Relaxed structures from a DFT study of Ge on Si's site at the C core of the 90° Shockley partial in SiC (F-43m)

They can include metastable forms and reference structures, such as a clean host or a free molecule. Learned potentials proposed many of the starting structures, and made any amorphous part.

The defect in the perfect supercell (C288GeSi287, charge -2), relaxed in r2SCAN:
576
Lattice="16.0065 -15.0911 0 16.0065 15.0911 0 0 0 12.3218" pbc="T T T"
C 16.006 -13.205 0
Si 17.784 -12.577 0
C 12.449 -10.689 0
C 17.783 -10.691 0
Si 14.227 -10.061 0
Si 19.562 -10.063 0
C 8.892 -8.174 0
C 14.227 -8.175 0
C 19.56 -8.177 0.001
Si 10.671 -7.546 0
Si 16.005 -7.546 0.001
Si 21.338 -7.549 0.001
C 10.671 -5.659 0
C 16.005 -5.66 0
C 21.33 -5.662 0.005
Si 7.114 -5.03 0
Si 12.449 -5.031 0
Si 17.783 -5.031 0.001
Si 23.105 -5.033 0.006
C 7.114 -3.144 0
C 12.45 -3.145 0
C 17.785 -3.145 0
C 23.12 -3.145 0
C 28.457 -3.146 0
Si 3.558 -2.516 0
Si 8.893 -2.516 0
Si 14.228 -2.516 0
Si 19.563 -2.516 0
Si 24.895 -2.501 0.007
C 3.557 -0.63 0
C 8.893 -0.63 0
C 14.229 -0.63 0
C 19.564 -0.629 0
C 24.896 -0.619 0.004
C 30.235 -0.629 0
Si 0 -0.001 0
Si 5.336 -0.001 0
Si 10.671 -0.001 0
Si 16.007 -0.001 0
Si 21.342 0 0
Si 26.678 0.003 0.001
C 5.335 1.885 0
C 10.671 1.885 0
C 16.007 1.885 0
C 21.342 1.886 0
C 26.678 1.889 0.001
Si 7.114 2.513 0.001
Si 12.45 2.513 0
Si 17.786 2.514 0
Si 23.12 2.517 0.001
Si 28.456 2.516 0
C 7.113 4.399 0
C 12.451 4.399 0.001
C 17.786 4.401 0
C 23.12 4.403 0
Si 8.892 5.028 0
Si 14.229 5.028 0
Si 19.564 5.03 0
Si 24.899 5.031 0
C 8.893 6.915 0
C 14.229 6.915 0
C 19.564 6.916 0
Si 10.677 7.532 0.01
Si 16.008 7.544 0
Si 21.343 7.546 0
C 16.009 9.431 0
C 21.343 9.432 0
Si 12.463 10.057 0.01
Si 17.787 10.06 0
C 17.786 11.947 0
Si 14.229 12.575 0
C 10.704 9.407 0.056
Si 15.117 -12.576 1.541
C 15.116 -10.69 1.541
C 20.452 -10.691 1.54
Si 11.56 -10.06 1.541
Si 16.895 -10.062 1.541
C 11.56 -8.174 1.541
C 16.894 -8.175 1.541
C 22.23 -8.176 1.54
Si 8.003 -7.545 1.54
Si 13.338 -7.546 1.541
Si 18.672 -7.547 1.541
C 8.004 -5.659 1.54
C 13.338 -5.66 1.541
C 18.67 -5.66 1.542
C 24.01 -5.66 1.54
Si 9.782 -5.031 1.54
Si 15.116 -5.031 1.541
Si 20.447 -5.032 1.543
C 4.447 -3.144 1.54
C 9.782 -3.144 1.54
C 15.117 -3.145 1.54
C 20.451 -3.145 1.541
C 25.788 -3.145 1.54
Si 6.225 -2.516 1.54
Si 11.56 -2.516 1.54
Si 16.895 -2.516 1.541
Si 22.23 -2.516 1.541
Si 27.567 -2.516 1.541
C 0.89 -0.629 1.54
C 6.225 -0.629 1.541
C 11.561 -0.63 1.54
C 16.896 -0.63 1.54
C 22.231 -0.629 1.541
C 27.567 -0.629 1.54
Si 2.668 -0.001 1.541
Si 8.004 -0.001 1.541
Si 13.339 -0.002 1.54
Si 18.674 -0.001 1.54
Si 24.008 0.005 1.543
Si 29.345 0 1.54
C 2.667 1.886 1.541
C 8.003 1.885 1.541
C 13.34 1.884 1.54
C 18.675 1.886 1.54
C 24.009 1.89 1.542
C 29.345 1.886 1.54
Si 4.446 2.514 1.54
Si 9.782 2.513 1.541
Si 15.118 2.513 1.54
Si 20.453 2.515 1.54
Si 25.788 2.517 1.541
C 9.783 4.399 1.541
C 15.119 4.4 1.54
C 20.453 4.401 1.54
C 25.788 4.402 1.541
Si 6.224 5.029 1.54
Si 11.563 5.024 1.544
Si 16.897 5.029 1.54
Si 22.231 5.031 1.541
C 11.566 6.906 1.547
C 16.897 6.916 1.54
C 22.232 6.917 1.54
Si 8.003 7.544 1.541
Si 13.342 7.542 1.543
Si 18.675 7.545 1.54
C 13.349 9.429 1.547
C 18.676 9.431 1.54
Si 15.123 10.059 1.543
Si 20.454 10.06 1.54
C 15.119 11.946 1.541
Si 16.897 12.575 1.541
Si 25.791 -5.034 1.555
C 16.006 -13.205 3.081
Si 17.785 -12.577 3.081
C 12.449 -10.69 3.081
C 17.784 -10.69 3.081
Si 14.227 -10.061 3.081
Si 19.563 -10.062 3.081
C 8.892 -8.174 3.081
C 14.227 -8.175 3.081
C 19.562 -8.175 3.081
Si 10.671 -7.546 3.081
Si 16.005 -7.546 3.081
Si 21.341 -7.547 3.081
C 10.671 -5.659 3.081
C 16.005 -5.66 3.081
C 21.34 -5.66 3.081
Si 7.115 -5.031 3.081
Si 12.449 -5.031 3.081
Si 17.782 -5.031 3.082
Si 23.119 -5.031 3.081
C 7.114 -3.144 3.081
C 12.45 -3.145 3.081
C 17.784 -3.145 3.081
C 23.12 -3.145 3.081
C 28.457 -3.146 3.081
Si 3.558 -2.515 3.081
Si 8.893 -2.516 3.081
Si 14.228 -2.516 3.081
Si 19.562 -2.515 3.081
Si 24.898 -2.515 3.081
C 3.557 -0.629 3.081
C 8.893 -0.63 3.081
C 14.229 -0.631 3.08
C 19.563 -0.629 3.081
C 24.898 -0.629 3.081
C 30.235 -0.63 3.081
Si 0 -0.001 3.081
Si 5.336 -0.001 3.081
Si 10.671 -0.001 3.081
Si 16.007 -0.001 3.081
Si 21.341 0 3.081
Si 26.677 0 3.081
C 5.335 1.886 3.081
C 10.672 1.884 3.081
C 16.007 1.885 3.08
C 21.342 1.886 3.081
C 26.677 1.886 3.081
Si 7.114 2.514 3.081
Si 12.451 2.511 3.081
Si 17.786 2.514 3.081
Si 23.12 2.517 3.081
Si 28.456 2.515 3.081
C 7.114 4.401 3.081
C 12.452 4.396 3.082
C 17.786 4.401 3.08
C 23.12 4.403 3.081
Si 8.893 5.029 3.081
Si 14.23 5.027 3.081
Si 19.564 5.03 3.08
Si 24.899 5.031 3.081
C 8.893 6.915 3.081
C 14.232 6.913 3.082
C 19.565 6.916 3.08
Si 10.673 7.542 3.083
Si 16.009 7.544 3.081
Si 21.343 7.546 3.081
C 10.674 9.429 3.088
C 16.012 9.431 3.082
C 21.343 9.432 3.08
Si 12.453 10.059 3.083
Si 17.788 10.06 3.081
C 17.786 11.947 3.081
Si 14.229 12.575 3.081
Si 15.117 -12.576 4.621
C 15.117 -10.69 4.621
C 20.453 -10.69 4.621
Si 11.56 -10.061 4.621
Si 16.895 -10.062 4.621
C 11.56 -8.175 4.621
C 16.895 -8.175 4.621
C 22.231 -8.175 4.621
Si 8.003 -7.545 4.621
Si 13.338 -7.546 4.621
Si 18.673 -7.546 4.621
C 8.004 -5.659 4.621
C 13.338 -5.66 4.621
C 18.673 -5.66 4.621
C 24.01 -5.66 4.621
Si 9.782 -5.031 4.621
Si 15.116 -5.031 4.621
Si 20.451 -5.031 4.621
Si 25.789 -5.032 4.621
C 4.447 -3.144 4.621
C 9.782 -3.145 4.621
C 15.117 -3.145 4.621
C 20.452 -3.145 4.621
C 25.788 -3.145 4.621
Si 6.225 -2.515 4.621
Si 11.56 -2.516 4.621
Si 16.895 -2.516 4.621
Si 22.23 -2.516 4.621
Si 27.567 -2.516 4.621
C 0.889 -0.629 4.621
C 6.225 -0.629 4.621
C 11.561 -0.63 4.621
C 16.896 -0.63 4.621
C 22.231 -0.629 4.621
C 27.567 -0.63 4.621
Si 2.668 0 4.621
Si 8.004 -0.001 4.621
Si 13.34 -0.003 4.621
Si 18.674 0 4.621
Si 24.009 0 4.621
Si 29.345 -0.001 4.621
C 2.668 1.886 4.621
C 8.004 1.885 4.621
C 13.341 1.882 4.621
C 18.674 1.886 4.621
C 24.009 1.887 4.621
C 29.345 1.886 4.621
Si 4.446 2.514 4.621
Si 9.782 2.513 4.621
Si 15.118 2.513 4.621
Si 20.453 2.515 4.621
Si 25.788 2.515 4.621
C 9.783 4.4 4.621
C 15.12 4.399 4.621
C 20.453 4.401 4.621
C 25.788 4.401 4.621
Si 6.225 5.029 4.621
Si 11.562 5.026 4.621
Si 16.898 5.029 4.621
Si 22.231 5.031 4.621
C 11.563 6.913 4.621
C 16.898 6.915 4.621
C 22.232 6.917 4.621
Si 8.003 7.544 4.621
Si 13.341 7.543 4.621
Si 18.676 7.545 4.621
C 13.343 9.43 4.621
C 18.678 9.431 4.621
Si 15.121 10.059 4.621
Si 20.455 10.061 4.621
C 15.118 11.946 4.621
Si 16.897 12.575 4.621
C 16.006 -13.205 6.161
Si 17.785 -12.577 6.161
C 12.449 -10.69 6.161
C 17.784 -10.69 6.161
Si 14.227 -10.061 6.161
Si 19.563 -10.062 6.161
C 8.892 -8.174 6.161
C 14.227 -8.175 6.161
C 19.563 -8.175 6.161
Si 10.671 -7.546 6.161
Si 16.005 -7.546 6.161
Si 21.341 -7.546 6.161
C 10.671 -5.659 6.161
C 16.005 -5.66 6.161
C 21.34 -5.66 6.161
Si 7.115 -5.03 6.161
Si 12.449 -5.031 6.161
Si 17.782 -5.031 6.16
Si 23.119 -5.031 6.161
C 7.114 -3.144 6.161
C 12.45 -3.145 6.161
C 17.784 -3.145 6.161
C 23.12 -3.145 6.161
C 28.457 -3.146 6.161
Si 3.558 -2.515 6.161
Si 8.893 -2.516 6.161
Si 14.228 -2.516 6.161
Si 19.562 -2.515 6.161
Si 24.898 -2.515 6.161
C 3.557 -0.629 6.161
C 8.893 -0.63 6.161
C 14.229 -0.631 6.161
C 19.563 -0.629 6.161
C 24.898 -0.629 6.161
C 30.235 -0.63 6.161
Si 0 -0.001 6.161
Si 5.336 -0.001 6.161
Si 10.671 -0.001 6.161
Si 16.007 -0.001 6.161
Si 21.341 0 6.161
Si 26.677 0 6.161
C 5.336 1.886 6.161
C 10.672 1.884 6.161
C 16.008 1.885 6.161
C 21.342 1.886 6.161
C 26.677 1.886 6.161
Si 7.114 2.514 6.161
Si 12.451 2.511 6.16
Si 17.786 2.514 6.161
Si 23.12 2.517 6.16
Si 28.456 2.515 6.161
C 7.114 4.401 6.161
C 12.452 4.396 6.16
C 17.786 4.401 6.161
C 23.12 4.403 6.161
Si 8.893 5.029 6.161
Si 14.23 5.027 6.161
Si 19.564 5.03 6.161
Si 24.899 5.031 6.161
C 8.893 6.915 6.161
C 14.232 6.914 6.16
C 19.565 6.916 6.161
Si 10.673 7.542 6.159
Si 16.009 7.544 6.161
Si 21.343 7.546 6.161
C 10.674 9.429 6.153
C 16.012 9.431 6.16
C 21.343 9.432 6.161
Si 12.453 10.059 6.159
Si 17.788 10.06 6.16
C 17.786 11.947 6.161
Si 14.229 12.575 6.161
Si 15.117 -12.576 7.701
C 15.116 -10.69 7.701
C 20.452 -10.691 7.701
Si 11.56 -10.06 7.701
Si 16.895 -10.062 7.701
C 11.56 -8.174 7.701
C 16.894 -8.175 7.701
C 22.23 -8.176 7.701
Si 8.003 -7.545 7.701
Si 13.338 -7.546 7.701
Si 18.672 -7.547 7.701
C 8.004 -5.659 7.702
C 13.338 -5.66 7.701
C 18.67 -5.66 7.7
C 24.01 -5.66 7.702
Si 9.782 -5.031 7.702
Si 15.116 -5.031 7.701
Si 20.447 -5.032 7.699
Si 25.791 -5.034 7.687
C 4.447 -3.144 7.701
C 9.782 -3.144 7.701
C 15.117 -3.145 7.702
C 20.451 -3.145 7.701
C 25.788 -3.145 7.702
Si 6.225 -2.516 7.701
Si 11.56 -2.516 7.702
Si 16.895 -2.516 7.702
Si 22.23 -2.515 7.701
Si 27.567 -2.516 7.701
C 0.89 -0.629 7.701
C 6.225 -0.629 7.701
C 11.561 -0.63 7.701
C 16.896 -0.63 7.702
C 22.231 -0.629 7.701
C 27.567 -0.629 7.701
Si 2.668 -0.001 7.701
Si 8.004 -0.001 7.701
Si 13.339 -0.002 7.702
Si 18.674 -0.001 7.702
Si 24.008 0.005 7.699
Si 29.345 0 7.701
C 2.668 1.886 7.701
C 8.003 1.885 7.701
C 13.34 1.884 7.702
C 18.675 1.886 7.702
C 24.009 1.89 7.7
C 29.345 1.886 7.701
Si 4.446 2.514 7.701
Si 9.782 2.513 7.701
Si 15.118 2.513 7.702
Si 20.453 2.515 7.701
Si 25.788 2.517 7.701
C 9.783 4.399 7.701
C 15.119 4.4 7.702
C 20.453 4.401 7.701
C 25.788 4.402 7.701
Si 6.224 5.029 7.701
Si 11.563 5.024 7.698
Si 16.897 5.029 7.702
Si 22.231 5.031 7.701
C 11.566 6.906 7.695
C 16.897 6.916 7.702
C 22.232 6.917 7.701
Si 8.003 7.544 7.701
Si 13.343 7.542 7.699
Si 18.675 7.545 7.701
C 13.35 9.429 7.695
C 18.676 9.431 7.701
Si 15.124 10.059 7.698
Si 20.454 10.06 7.702
C 15.119 11.946 7.701
Si 16.897 12.575 7.701
C 16.006 -13.205 9.242
Si 17.785 -12.577 9.242
C 12.449 -10.689 9.242
C 17.783 -10.691 9.242
Si 14.227 -10.061 9.242
Si 19.562 -10.063 9.242
C 8.892 -8.174 9.242
C 14.227 -8.175 9.242
C 19.56 -8.177 9.241
Si 10.671 -7.546 9.242
Si 16.005 -7.546 9.242
Si 21.338 -7.549 9.241
C 10.671 -5.659 9.242
C 16.005 -5.66 9.242
C 21.33 -5.662 9.237
Si 7.114 -5.03 9.242
Si 12.449 -5.031 9.242
Si 17.783 -5.031 9.241
Si 23.105 -5.033 9.236
C 7.114 -3.144 9.242
C 12.45 -3.145 9.242
C 17.785 -3.145 9.242
C 23.12 -3.145 9.241
C 28.456 -3.146 9.242
Si 3.558 -2.516 9.242
Si 8.893 -2.516 9.242
Si 14.228 -2.516 9.242
Si 19.563 -2.516 9.242
Si 24.895 -2.502 9.235
C 3.557 -0.63 9.242
C 8.893 -0.63 9.242
C 14.229 -0.63 9.242
C 19.564 -0.629 9.242
C 24.896 -0.619 9.237
C 30.235 -0.629 9.242
Si 0 -0.001 9.242
Si 5.336 -0.001 9.242
Si 10.671 -0.001 9.242
Si 16.007 -0.001 9.242
Si 21.342 0 9.242
Si 26.678 0.003 9.241
C 5.335 1.885 9.242
C 10.672 1.885 9.242
C 16.007 1.885 9.242
C 21.342 1.886 9.242
C 26.678 1.889 9.241
Si 7.114 2.513 9.241
Si 12.45 2.513 9.242
Si 17.786 2.514 9.242
Si 23.12 2.517 9.241
Si 28.456 2.516 9.242
C 7.114 4.399 9.242
C 12.451 4.399 9.241
C 17.786 4.401 9.242
C 23.12 4.403 9.242
Si 8.893 5.028 9.241
Si 14.229 5.028 9.242
Si 19.564 5.03 9.242
Si 24.899 5.031 9.242
C 8.893 6.915 9.242
C 14.229 6.915 9.241
C 19.564 6.916 9.242
Si 10.678 7.532 9.231
Si 16.008 7.544 9.242
Si 21.343 7.546 9.242
C 10.704 9.406 9.186
C 16.009 9.431 9.241
C 21.343 9.432 9.242
Si 12.463 10.057 9.232
Si 17.787 10.06 9.242
C 17.786 11.947 9.242
Si 14.229 12.575 9.241
Si 15.118 -12.575 10.782
C 15.117 -10.689 10.782
C 20.449 -10.694 10.782
Si 11.56 -10.06 10.782
Si 16.895 -10.061 10.782
C 11.56 -8.174 10.782
C 16.894 -8.175 10.782
C 22.222 -8.184 10.782
Si 8.003 -7.545 10.782
Si 13.338 -7.546 10.782
Si 18.672 -7.547 10.782
C 8.004 -5.659 10.782
C 13.338 -5.66 10.782
C 18.671 -5.661 10.782
C 23.944 -5.684 10.781
Si 9.782 -5.031 10.782
Si 15.116 -5.031 10.782
Si 20.448 -5.032 10.782
Ge 25.788 -5.032 10.782
C 4.447 -3.144 10.782
C 9.782 -3.144 10.782
C 15.117 -3.145 10.782
C 20.452 -3.145 10.782
C 25.788 -3.076 10.782
Si 6.225 -2.516 10.782
Si 11.56 -2.516 10.782
Si 16.895 -2.516 10.782
Si 22.231 -2.516 10.782
Si 27.574 -2.502 10.782
C 0.889 -0.63 10.782
C 6.225 -0.629 10.782
C 11.561 -0.63 10.782
C 16.896 -0.63 10.782
C 22.231 -0.629 10.782
C 27.572 -0.619 10.782
Si 2.667 -0.001 10.782
Si 8.003 -0.001 10.782
Si 13.339 -0.002 10.782
Si 18.674 -0.001 10.782
Si 24.009 0.003 10.782
Si 29.348 0.004 10.782
C 2.667 1.884 10.782
C 8.003 1.885 10.782
C 13.34 1.884 10.782
C 18.675 1.886 10.782
C 24.009 1.889 10.782
C 29.347 1.889 10.782
Si 4.445 2.512 10.782
Si 9.782 2.513 10.782
Si 15.118 2.514 10.782
Si 20.453 2.515 10.782
Si 25.788 2.517 10.782
C 9.782 4.399 10.782
C 15.118 4.4 10.782
C 20.453 4.401 10.782
C 25.788 4.403 10.782
Si 6.22 5.024 10.782
Si 11.561 5.027 10.782
Si 16.897 5.029 10.782
Si 22.231 5.031 10.782
C 11.561 6.915 10.781
C 16.897 6.916 10.782
C 22.232 6.917 10.782
Si 7.991 7.532 10.782
Si 13.34 7.544 10.782
Si 18.675 7.545 10.782
C 13.34 9.43 10.782
C 18.676 9.431 10.782
Si 15.119 10.06 10.782
Si 20.454 10.06 10.782
C 15.118 11.946 10.782
Si 16.896 12.575 10.782
